Computed values

Cd2Al2O5 (space group Cc), gap: HSE06, wavelength: 589, thickness: 500; r2SCAN with independent particles and HSE06's gap, at long wavelengths; long-wavelength refractive index (IPA) 1.89; IPA birefringence Δn(0) in the static limit 0.005
K16PdTi15S40 (space group P1), gap: own, wavelength: 589, thickness: 500; r2SCAN with independent particles and r2SCANh's gap, at long wavelengths; long-wavelength refractive index (IPA) 2.57; IPA birefringence Δn(0) in the static limit 0.153
Mg2Ni2Ta2O9 (space group P-3c1), gap: HSE06, wavelength: 589, thickness: 500; r2SCAN+U with independent particles and HSE06's gap, at long wavelengths; long-wavelength refractive index (IPA) 2.01; IPA birefringence Δn(0) in the static limit 0.050
Zn2NiO4 (space group P4122), gap: HSE06, wavelength: 589, thickness: 500; r2SCAN with independent particles and HSE06's gap, at long wavelengths; long-wavelength refractive index (IPA) 2.69; IPA birefringence Δn(0) in the static limit 0.016
AgVWO6 (space group P-1), gap: HSE06, wavelength: 380, thickness: 500; r2SCAN with independent particles and HSE06's gap, at long wavelengths; long-wavelength refractive index (IPA) 2.29; IPA birefringence Δn(0) in the static limit 0.344
Cs3VMo2(SO4)6 (space group P-3), gap: HSE06, wavelength: 589, thickness: 500; r2SCAN+U with independent particles and HSE06's gap, at long wavelengths; long-wavelength refractive index (IPA) 1.67; IPA birefringence Δn(0) in the static limit 0.001